Computed values

α-cristobalite SiO2(101) slab bearing 4.9 single silanols (≡Si-OH) per square nanometer of surface, band of the bend of CH bonded to two C and Hf (the 2nd highest in wavenumber of 6 such; 2 modes per cell) at the reacting site after the step O-H* + HfCp2Cl2 → O-Hf(C5H5)2Cl* + HCl, cell covering 1.6 square nanometres
functional: PBEsol
remark: such values missed their lab check in r2SCAN+rVV10; the product may have lower forms
intensity-weighted average harmonic wavenumber: 1229 cm^-1